crystal & system & method & remark & result \\
\hline
non-crystalline In–Ga–Zn oxide with [In]:[Ga]:[Zn] = 10:1:1 & O atom (bonded to 2 In and 1 Zn; 3.22 Å from the defect) at an O vacancy holding one H (charge +1; as H on metal; the missing O was bonded to 3 In; nearest metals In at 1.8 Å, In at 2.2 Å, In at 2.3 Å, In at 3.2 Å and In at 3.6 Å) & r²SCAN & not checked against measurements; a learned potential made the glass; without the cell's charged background, about 0.2 eV higher per unit of positive charge; with the core hole its sign may differ & initial-state O 1s core-level binding energy shift relative to the O average in the defect-free film -0.53 eV; O 1s binding energy shift in the initial-state approximation, relative to the same atom without the defect -0.03 eV \\
amorphous InGaZnO4 of low density (5.24 g/cm³) & O atom (bonded to 3 In and 1 Ga; 3.60 Å from the defect) at interstitial H (charge -1; as a hydroxyl; nearest metals Zn at 2.4 Å, In at 2.7 Å, Zn at 2.8 Å, In at 2.9 Å and In at 2.9 Å) & r²SCAN & not checked against measurements; a learned potential made the glass; it may ionize in a larger cell; metals trap two of the electrons, and in HSE06 such forms are almost never as stable as charge +1; without the cell's charged background, about 0.2 eV higher per unit of positive charge; with the core hole its sign may differ & initial-state O 1s core-level binding energy shift relative to the O average in the defect-free film 0.30 eV; O 1s binding energy shift in the initial-state approximation, relative to the same atom without the defect -0.05 eV \\
non-crystalline In–Ga–Zn oxide with [In]:[Ga]:[Zn] = 4:2:3 & O atom (bonded to 1 Ga and 2 Zn; 3.33 Å from the defect) at an O vacancy holding two H (charge 0; as two H on metals; the missing O was bonded to 3 In; nearest metals In at 1.9 Å, In at 2.2 Å, In at 2.3 Å, Zn at 2.9 Å and Zn at 3.2 Å) & r²SCAN & not checked against measurements; a learned potential made the glass; with the core hole its sign may differ & initial-state O 1s core-level binding energy shift relative to the O average in the defect-free film -0.11 eV; O 1s binding energy shift in the initial-state approximation, relative to the same atom without the defect -0.02 eV \\
amorphous In-Ga oxide (In:Ga = 3:1) & O atom (bonded to 4 In; 2.54 Å from the defect) at an O vacancy holding two H (charge 0; as two H on metals; the missing O was bonded to 3 In; nearest metals In at 1.9 Å, In at 2.1 Å, In at 2.1 Å, In at 3.7 Å and In at 3.7 Å) & r²SCAN & not checked against measurements; a learned potential made the glass; with the core hole its sign may differ & initial-state O 1s core-level binding energy shift relative to the O average in the defect-free film 0.09 eV; O 1s binding energy shift in the initial-state approximation, relative to the same atom without the defect 0.18 eV \\
non-crystalline In–Ga–Zn oxide with [In]:[Ga]:[Zn] = 1:3:6 & O atom (bonded to 1 Ga and 2 Zn; 2.99 Å from the defect) at an O vacancy (charge +2; the missing O was bonded to 1 In and 2 Zn; nearest metals In at 2.3 Å, Zn at 2.6 Å, Zn at 2.9 Å, Zn at 2.9 Å and Zn at 3.1 Å) & r²SCAN & not checked against measurements; a learned potential made the glass; without the cell's charged background, about 0.2 eV higher per unit of positive charge; with the core hole its sign may differ & initial-state O 1s core-level binding energy shift relative to the O average in the defect-free film -0.27 eV; O 1s binding energy shift in the initial-state approximation, relative to the same atom without the defect 0.09 eV \\
non-crystalline In–Ga–Zn oxide with [In]:[Ga]:[Zn] = 2:1:2 & O atom (bonded to 3 In and 1 Zn; 3.00 Å from the defect) at interstitial H (charge +1; as a hydroxyl; nearest metals Ga at 2.3 Å, Zn at 2.5 Å, In at 2.5 Å, Ga at 2.6 Å and Zn at 2.9 Å) & r²SCAN & not checked against measurements; a learned potential made the glass; without the cell's charged background, about 0.2 eV higher per unit of positive charge; with the core hole its sign may differ & initial-state O 1s core-level binding energy shift relative to the O average in the defect-free film 0.11 eV; O 1s binding energy shift in the initial-state approximation, relative to the same atom without the defect 0.10 eV \\
amorphous indium-zinc oxide (1:3 In:Zn) & O atom (bonded to 4 Zn; 3.52 Å from the defect) at interstitial H (charge +1; as a hydroxyl; nearest metals Zn at 2.3 Å, Zn at 2.4 Å, Zn at 2.4 Å, Zn at 2.6 Å and Zn at 2.6 Å) & r²SCAN & not checked against measurements; a learned potential made the glass; without the cell's charged background, about 0.2 eV higher per unit of positive charge; with the core hole its sign may differ & initial-state O 1s core-level binding energy shift relative to the O average in the defect-free film 0.35 eV; O 1s binding energy shift in the initial-state approximation, relative to the same atom without the defect 0.03 eV \\
amorphous In-Ga-Zn oxide (In:Ga:Zn = 5:1:6) & O atom (bonded to 2 In and 1 Zn; 2.76 Å from the defect) at an O vacancy holding one H (charge -1; as H on metal; the missing O was bonded to 3 In; nearest metals In at 1.9 Å, In at 2.2 Å, In at 2.4 Å, In at 2.5 Å and Ga at 3.6 Å) & r²SCAN & not checked against measurements; a learned potential made the glass; it may ionize in a larger cell; metals trap two of the electrons, and in HSE06 such forms are almost never as stable as charge +1; includes a lasting rearrangement of the glass; without the cell's charged background, about 0.2 eV higher per unit of positive charge; with the core hole its sign may differ & initial-state O 1s core-level binding energy shift relative to the O average in the defect-free film -0.08 eV; O 1s binding energy shift in the initial-state approximation, relative to the same atom without the defect 0.04 eV \\
amorphous In-Ga-Zn oxide (In:Ga:Zn = 2:1:1) & O atom (bonded to 2 In and 1 Ga; 3.67 Å from the defect) at interstitial H (charge +1; as a hydroxyl; nearest metals In at 2.6 Å, In at 2.8 Å, In at 2.8 Å, In at 3.0 Å and Ga at 3.1 Å) & r²SCAN & not checked against measurements; a learned potential made the glass; without the cell's charged background, about 0.2 eV higher per unit of positive charge; with the core hole its sign may differ & initial-state O 1s core-level binding energy shift relative to the O average in the defect-free film 0.19 eV; O 1s binding energy shift in the initial-state approximation, relative to the same atom without the defect 0.17 eV \\
non-crystalline In–Ga–Zn oxide with [In]:[Ga]:[Zn] = 2:2:1 & O atom (bonded to 1 In and 2 Ga; 2.87 Å from the defect) at interstitial H (charge -1; as a hydroxyl; nearest metals Zn at 2.4 Å, In at 2.7 Å, In at 2.8 Å, Ga at 2.9 Å and In at 3.1 Å) & r²SCAN & not checked against measurements; a learned potential made the glass; metals trap two of the electrons, and in HSE06 such forms are almost never as stable as charge +1; without the cell's charged background, about 0.2 eV higher per unit of positive charge; with the core hole its sign may differ & initial-state O 1s core-level binding energy shift relative to the O average in the defect-free film -0.49 eV; O 1s binding energy shift in the initial-state approximation, relative to the same atom without the defect -0.06 eV \\
non-crystalline In–Ga–Zn oxide with [In]:[Ga]:[Zn] = 3:1:2 & O atom (neighbours Zn at 1.89 Å (which has 4 O), In at 2.06 Å (5 O), In at 2.14 Å (5 O), In at 2.52 Å (6 O); 3.4 Å from the defect) at an O vacancy (charge 0; the missing O was bonded to 2 In, 1 Ga and 1 Zn; nearest metals In at 1.5 Å, In at 1.7 Å, Ga at 2.3 Å, Zn at 2.9 Å and Ga at 3.4 Å) & r²SCAN & not checked against measurements; a learned potential made the glass; includes a lasting rearrangement of the glass; with the core hole its sign may differ & initial-state O 1s core-level binding energy shift relative to the O average in the defect-free film -0.11 eV; O 1s binding energy shift in the initial-state approximation, relative to the same atom without the defect 0.56 eV \\
non-crystalline In–Ga–Zn oxide with [In]:[Ga]:[Zn] = 1:3:2 & O atom (neighbours Ga at 1.95 Å (which has 5 O), Zn at 1.96 Å (4 O), Zn at 2.00 Å (4 O), In at 2.20 Å (5 O)), non-defective cell, melt-quench realization 3 & r²SCAN & not checked against measurements; a learned potential made the glass & initial-state O 1s core-level binding energy shift relative to the O average in the defect-free film 0.08 eV \\
non-crystalline In–Ga–Zn oxide with [In]:[Ga]:[Zn] = 3:1:1 & O atom (bonded to 3 In and 1 Zn; 2.78 Å from the defect) at an O vacancy holding two H (charge +2; as one H on metal and a hydroxyl; the missing O was bonded to 1 In and 3 Zn; nearest metals In at 2.0 Å, Zn at 2.1 Å, Zn at 2.3 Å, Zn at 2.8 Å and Zn at 3.1 Å) & r²SCAN & not checked against measurements; a learned potential made the glass; without the cell's charged background, about 0.2 eV higher per unit of positive charge; with the core hole its sign may differ & initial-state O 1s core-level binding energy shift relative to the O average in the defect-free film 0.03 eV; O 1s binding energy shift in the initial-state approximation, relative to the same atom without the defect 0.06 eV \\
In$_2$O$_3$ (amorphous) & O atom (bonded to 4 In; 3.48 Å from the defect) at interstitial H (charge -1; as a hydroxyl; nearest metals In at 2.3 Å, In at 2.6 Å, In at 2.7 Å, In at 2.8 Å and In at 3.0 Å) & r²SCAN & not checked against measurements; a learned potential made the glass; it may ionize in a larger cell; metals trap two of the electrons, and in HSE06 such forms are almost never as stable as charge +1; includes a lasting rearrangement of the glass; without the cell's charged background, about 0.2 eV higher per unit of positive charge; with the core hole its sign may differ & initial-state O 1s core-level binding energy shift relative to the O average in the defect-free film 0.07 eV; O 1s binding energy shift in the initial-state approximation, relative to the same atom without the defect -0.25 eV \\
amorphous indium-gallium oxide (2:1 In:Ga) & O atom (bonded to 3 In and 1 Ga; 2.63 Å from the defect) at interstitial H (charge +1; as a hydroxyl; nearest metals Ga at 2.5 Å, Ga at 2.6 Å, Ga at 2.6 Å, In at 2.8 Å and In at 2.9 Å) & r²SCAN & not checked against measurements; a learned potential made the glass; without the cell's charged background, about 0.2 eV higher per unit of positive charge; with the core hole its sign may differ & initial-state O 1s core-level binding energy shift relative to the O average in the defect-free film 0.12 eV; O 1s binding energy shift in the initial-state approximation, relative to the same atom without the defect 0.00 eV \\
non-crystalline In–Ga–Zn oxide with [In]:[Ga]:[Zn] = 1:4:1 & O atom (bonded to 2 In and 1 Ga; 2.82 Å from the defect) at an O vacancy holding one H (charge +1; as H on metal; the missing O was bonded to 1 In and 2 Ga; nearest metals Ga at 1.7 Å, Ga at 1.9 Å, In at 2.2 Å, Ga at 3.4 Å and In at 3.4 Å) & r²SCAN & not checked against measurements; a learned potential made the glass; without the cell's charged background, about 0.2 eV higher per unit of positive charge; with the core hole its sign may differ & initial-state O 1s core-level binding energy shift relative to the O average in the defect-free film 0.16 eV; O 1s binding energy shift in the initial-state approximation, relative to the same atom without the defect 0.49 eV \\
amorphous In-Ga-Zn oxide (In:Ga:Zn = 1:1:2) & O atom (bonded to 1 In and 3 Zn; 3.71 Å from the defect) at an O vacancy holding one H (charge +1; as H on metal; the missing O was bonded to 1 In and 3 Zn; nearest metals Zn at 1.8 Å, In at 2.1 Å, Zn at 2.3 Å, Zn at 2.5 Å and Zn at 3.6 Å) & r²SCAN & not checked against measurements; a learned potential made the glass; without the cell's charged background, about 0.2 eV higher per unit of positive charge; with the core hole its sign may differ & initial-state O 1s core-level binding energy shift relative to the O average in the defect-free film 0.28 eV; O 1s binding energy shift in the initial-state approximation, relative to the same atom without the defect 0.25 eV \\
amorphous indium-gallium oxide (1:5 In:Ga) & O atom (bonded to 1 In and 2 Ga; 2.78 Å from the defect) at interstitial H (charge +1; as a hydroxyl; nearest metals In at 2.4 Å, Ga at 2.5 Å, In at 2.6 Å, Ga at 3.0 Å and Ga at 3.4 Å) & r²SCAN & not checked against measurements; a learned potential made the glass; without the cell's charged background, about 0.2 eV higher per unit of positive charge; with the core hole its sign may differ & initial-state O 1s core-level binding energy shift relative to the O average in the defect-free film -0.07 eV; O 1s binding energy shift in the initial-state approximation, relative to the same atom without the defect 0.20 eV \\
non-crystalline In–Ga–Zn oxide with [In]:[Ga]:[Zn] = 3:2:1 & O atom (bonded to 2 In, 1 Ga and 1 Zn; 3.70 Å from the defect) at interstitial H (charge -1; as a hydroxyl; nearest metals Zn at 2.3 Å, In at 2.5 Å, Ga at 2.6 Å, In at 2.8 Å and In at 3.4 Å) & r²SCAN & not checked against measurements; a learned potential made the glass; it may ionize in a larger cell; metals trap two of the electrons, and in HSE06 such forms are almost never as stable as charge +1; without the cell's charged background, about 0.2 eV higher per unit of positive charge; with the core hole its sign may differ & initial-state O 1s core-level binding energy shift relative to the O average in the defect-free film 0.87 eV; O 1s binding energy shift in the initial-state approximation, relative to the same atom without the defect -0.10 eV \\
non-crystalline In–Ga–Zn oxide with [In]:[Ga]:[Zn] = 1:2:1 & O atom (bonded to 2 Ga and 2 Zn; to 2 Ga and 1 Zn without the defect; 3.56 Å from the defect) at an O vacancy holding two H (charge +2; as one H on metal and a hydroxyl; the missing O was bonded to 1 In, 2 Ga and 1 Zn; nearest metals Ga at 1.7 Å, Ga at 2.2 Å, In at 2.4 Å, Zn at 2.5 Å and Zn at 3.6 Å) & r²SCAN & not checked against measurements; a learned potential made the glass; without the cell's charged background, about 0.2 eV higher per unit of positive charge; with the core hole its sign may differ & initial-state O 1s core-level binding energy shift relative to the O average in the defect-free film 0.15 eV; O 1s binding energy shift in the initial-state approximation, relative to the same atom without the defect 0.04 eV \\
Ga$_2$O$_3$ (amorphous) & O atom (bonded to 3 Ga; 3.81 Å from the defect) at an O vacancy (charge 0; the missing O was bonded to 3 Ga; nearest metals Ga at 1.5 Å, Ga at 1.6 Å, Ga at 2.5 Å, Ga at 3.3 Å and Ga at 3.3 Å) & r²SCAN & not checked against measurements; a learned potential made the glass; with the core hole its sign may differ & initial-state O 1s core-level binding energy shift relative to the O average in the defect-free film 0.34 eV; O 1s binding energy shift in the initial-state approximation, relative to the same atom without the defect -0.08 eV \\
amorphous Ga-Zn oxide (Ga:Zn = 2:1) & O atom (bonded to 3 Ga; 2.93 Å from the defect) at an O vacancy (charge 0; the missing O was bonded to 2 Ga and 2 Zn; nearest metals Ga at 1.4 Å, Ga at 1.6 Å, Zn at 2.1 Å, Zn at 2.6 Å and Ga at 3.4 Å) & r²SCAN & not checked against measurements; a learned potential made the glass; with the core hole its sign may differ & initial-state O 1s core-level binding energy shift relative to the O average in the defect-free film 0.25 eV; O 1s binding energy shift in the initial-state approximation, relative to the same atom without the defect -0.17 eV \\
non-crystalline In–Ga–Zn oxide with [In]:[Ga]:[Zn] = 1:1:4 & O atom (bonded to 1 Ga and 3 Zn; 2.92 Å from the defect) at an O vacancy holding two H (charge 0; as two H on metals; the missing O was bonded to 2 Ga and 1 Zn; nearest metals Zn at 1.9 Å, Ga at 1.9 Å, Ga at 2.1 Å, Ga at 3.0 Å and Ga at 3.1 Å) & r²SCAN & not checked against measurements; a learned potential made the glass; includes a lasting rearrangement of the glass; with the core hole its sign may differ & initial-state O 1s core-level binding energy shift relative to the O average in the defect-free film -0.11 eV; O 1s binding energy shift in the initial-state approximation, relative to the same atom without the defect -0.02 eV \\
amorphous gallium-zinc oxide (1:5 Ga:Zn) & O atom (bonded to 1 Ga and 2 Zn; 3.18 Å from the defect) at an O vacancy (charge 0; the missing O was bonded to 1 Ga and 3 Zn; nearest metals Zn at 1.3 Å, Zn at 1.6 Å, Zn at 1.8 Å, Ga at 2.3 Å and Zn at 3.3 Å) & r²SCAN & not checked against measurements; a learned potential made the glass; with the core hole its sign may differ & initial-state O 1s core-level binding energy shift relative to the O average in the defect-free film -0.54 eV; O 1s binding energy shift in the initial-state approximation, relative to the same atom without the defect -0.05 eV \\